compound	space group	case	method	remark	optical absorption edge taken at α = 1 μm⁻¹ [eV]
trigonal P3 S6 Tm7	No. 162	gap: HSE06, wavelength: 589, thickness: 500	r2SCAN+rVV10 with independent particles and HSE06's gap, where absorption reaches 1 per μm	by direct transitions alone, 1.09 eV above the indirect gap	2.12